r2SCAN molecular dynamics gives the recoil ejection of F from the surface of AlN(0001), with three F for every four top Al atoms (kick along the outward normal to the F atom, which has 2 F-Al bonds to the surface and lies 0.49 Å below the highest atom, 1.00 nm² cell at 0 K, one trajectory after a recoil of 8.005 eV) (remark: the fragment may still share charge with the slab where its flight was stopped) a kinetic energy of F along the surface normal at t = 6.11 fs of 6.94 eV, a kinetic energy of F along the surface normal at t = 12.93 fs of 5.18 eV, a kinetic energy of F along the surface normal at t = 19.49 fs of 3.91 eV, a kinetic energy of F along the surface normal at t = 28.68 fs of 2.79 eV, a kinetic energy of F along the surface normal at t = 39.5 fs of 2.05 eV and a kinetic energy of F along the surface normal at t = 49.66 fs of 1.73 eV.

r2SCAN molecular dynamics predicts that the recoil ejection of F from the surface of fluorinated monoclinic HfO2(001), with 7.6 bridging F per nm², then modified (added HF: 0.9 per nm²) (8.155 eV primary knock-on atom F in the topmost position, 1 F–Hf bond to the slab, directed along the normal toward vacuum, 1.06 nm² cell, 0 K, one simulation) (remark: the fragment may still share charge with the slab where its flight was stopped) has a kinetic energy of F along the surface normal at t = 58.06 fs of 2.04 eV.